{"compound": "Ca0.5Y0.5Mn2Ge2", "space_group": "No. 139", "system": "random alloy", "method": "r²SCAN", "ΔH_mix [meV atom⁻¹]": 4.2, "alloy interaction parameter [eV per shared site]": 0.084, "total spin moment per atom [μB/atom]": 0.00, "ρ [g/cm³]": 5.76, "V/V_Vegard − 1 [%]": -0.5}
{"compound": "m-HfO2", "system": "sulfur-for-oxygen substitution neighboring a niobium-for-hafnium substitution (SO–NbHf)", "method": "r²SCAN", "remark": "a level of Nb_Hf–S_O may be missing", "transition level (+5/+3) above Ev [eV]": 0.49, "transition level (+3/+1) above Ev [eV]": 0.97, "donor level (+1/0) above Ev [eV]": 3.04, "acceptor ionization energy (0/−1) [eV]": 3.53}
{"compound": "Sr2CaO3", "space_group": "P-3m1", "system": "Eu on Ca's site", "method": "HSE", "donor level (+1/0) above Ev [eV]": 3.36, "donor ionization energy (+1/0) [eV]": 1.51}
{"compound": "CuAl0.375In0.625Se2", "space_group": "No. 122", "system": "random alloy", "method": "r²SCAN", "formation energy from the elements [eV per atom]": -0.63}
{"compound": "Al9Ir2Ba", "space_group": "No. 191", "system": "dilute Sc solute", "method": "r²SCAN", "remark": "it replaces Al; with a chemical potential of -0.39 eV for the replaced atom", "solution enthalpy referenced to the pure solute element [eV]": 0.16}
{"compound": "(0001) TaRuSrO6 surface", "space_group": "No. 149", "system": "half a layer of Sr termination above 3 O", "method": "r²SCAN", "E_surf [J m⁻²]": 0.87}
{"compound": "GaInZnO4", "space_group": "No. 63", "system": "manganese-for-zinc substitution (MnZn)", "method": "r2SCAN with HSE06 band edges", "triple donor level (+3/+2) above Ev [eV]": 0.10, "triple donor level (+3/+2) below Ec [eV]": 2.64, "double donor level (+2/+1) above Ev [eV]": 0.72, "double donor level (+2/+1) below Ec [eV]": 2.02, "donor level (+1/0) above Ev [eV]": 1.51, "donor ionization energy (+1/0) [eV]": 1.23}
{"compound": "HfNAt", "space_group": "Pmmn", "method": "r2SCAN+rVV10", "calculated band gap [eV]": 1.45}
{"compound": "GaInAg2S4", "space_group": "No. 82", "system": "sulfur vacancy (VS)", "method": "HSE", "transition level (+2/0) above Ev [eV]": 0.75, "transition level (+2/0) below Ec [eV]": 1.08, "acceptor ionization energy (0/−1) [eV]": 1.82, "acceptor level (0/−1) below Ec [eV]": 0.01}
{"compound": "SnNi5Se2", "space_group": "No. 139", "method": "r2SCAN+rVV10", "relaxation strain of the exfoliated layer [%]": 0.0, "center-to-center distance between adjacent layers in the bulk [Å]": 9.07, "nearest atom-pair distance across the interlayer gap [Å]": 3.63}
{"compound": "BaHI", "space_group": "No. 129", "system": "neutral hydrogen vacancy (VH), in the hydrogen-rich limit", "method": "r2SCAN+rVV10", "formation energy of the unrelaxed defect [eV]": 1.25, "ΔM_net [μ_B]": 1}
{"compound": "(100) K2InCl5·H2O surface", "space_group": "No. 62", "system": "Cl termination above O", "method": "r²SCAN", "outward relaxation of surface Cl atoms relative to the slab center [Å]": -0.15}
{"compound": "(010) SnBaS2 surface", "space_group": "No. 14", "system": "BaS termination above Sn", "method": "r2SCAN+rVV10", "mean of the two principal surface stresses (tension positive) [N/m]": 0.4}
{"compound": "InTlFr2F6", "space_group": "No. 225", "system": "neutral indium vacancy (VIn), in the indium-rich limit", "method": "r²SCAN", "defect formation enthalpy ΔHf [eV]": 8.79}
{"compound": "(01-12) MoGaF6 surface", "space_group": "No. 148", "system": "F termination above 2 F, from the bulk band edges", "method": "r2SCAN+U", "electron affinity χ [eV]": 4.53}
{"compound": "Ba2CaAl2As4", "space_group": "C2/m", "system": "Ca vacancy, in the growth that favours it most", "method": "r2SCAN+rVV10 with HSE06 band edges", "remark": "further charges may be stable", "defect formation energy E^f for a mid-gap Fermi level [eV]": 2.13}
{"compound": "PtP2O6", "space_group": "No. 53", "system": "sulfur-for-oxygen substitution (SO), atomic position 8i: 0.11, 0.26, 0.83", "method": "r2SCAN with HSE06 band edges", "number of unpaired spins in charge state +1": 1, "number of unpaired spins in charge state 0": 0.00}
{"compound": "(010) CuRbO2 surface", "space_group": "No. 63", "system": "Rb termination above 2 O", "method": "r²SCAN", "calculated forbidden gap width at the crystal surface [eV]": 1.32}
{"compound": "(001) Al3InN4 surface", "space_group": "No. 8", "system": "Al termination above N and N and, on the other side, In termination above N", "method": "r²SCAN", "avg. surface energy γs [J m⁻²]": 2.46, "mean direction-averaged surface stress (tensile positive) [N/m]": 1.0}
{"compound": "CaGa2Al2", "space_group": "I4/mmm", "system": "(101) surface, ending in half a plane of Ca over Al", "method": "r²SCAN", "E_surf [J m⁻²]": 0.88}
{"compound": "(001) β-CrPO4 surface", "system": "half a layer of Cr termination above O, from the bulk band edges", "method": "HSE", "ionisation energy [eV]": 6.75}
{"compound": "diamond cubic Si", "system": "carbon interstitial defect neighboring a substitutional tellurium impurity (C_i–Te_Si)", "method": "HSE", "remark": "the host may rearrange around Te_Si–C_i(0)", "net magnetic moment of the defect with charge 0 [μ_B]": 0}
{"compound": "(110) SnRhCuS4 surface", "space_group": "No. 74", "system": "half a layer of Cu termination above S, from the bulk band edges", "method": "r²SCAN", "ionisation energy [eV]": 5.51}
{"compound": "LuYO2(O2)", "space_group": "Cm", "system": "(010) surface, ending in LuYO2(O2) over LuYO2(O2), from the bulk band edges", "method": "r²SCAN", "ionisation energy [eV]": 4.79}
{"compound": "(101) GaCu2F6 surface", "space_group": "No. 58", "system": "F termination above CuF", "method": "r²SCAN", "work function Φ [eV]": 5.57}
{"compound": "YCmCl6", "space_group": "No. 5", "method": "r2SCAN+rVV10", "formation energy from the elements [eV per atom]": -2.60}
{"compound": "chalcopyrite ZnGeP2", "method": "r²SCAN", "E_hull [meV atom⁻¹]": 0.0, "cohesive energy Ec [eV per atom]": 3.32, "ρ [g/cm³]": 4.17, "experiment": "density 4.04 g/cm³ (chalcopyrite, 298 K)"}
{"compound": "(110) Cd2MgSe2S surface", "space_group": "No. 36", "system": "CdSe termination above CdSe and, on the other side, MgCdSeS termination above MgCdSeS", "method": "r2SCAN+rVV10", "avg. surface energy γs [J m⁻²]": 0.51, "mean direction-averaged surface stress (tensile positive) [N/m]": 0.3}
{"compound": "wurtzite ZnO", "system": "magnesium-for-zinc substitution neighboring a lithium-for-zinc substitution (MgZn–LiZn)", "method": "r²SCAN", "lowest energy found relative to the nearest-neighbour configuration for defects 4.56 Å apart in charge state -1 [eV]": -0.01}
{"compound": "PtLa2BaO5", "space_group": "No. 127", "system": "magnesium-for-lanthanum substitution (MgLa)", "method": "HSE", "remark": "further charges may be stable", "acceptor ionization energy (0/−1) [eV]": 0.39, "acceptor level (0/−1) below Ec [eV]": 3.28}
{"compound": "(100) CdMgS2 surface", "space_group": "No. 115", "system": "CdMgS2 termination above CdMgS2, from the bulk band edges", "method": "r²SCAN", "ionisation energy [eV]": 6.43}
{"compound": "V2CP MAX phase", "space_group": "No. 194", "method": "r²SCAN", "formation energy from the elements [eV per atom]": -0.78}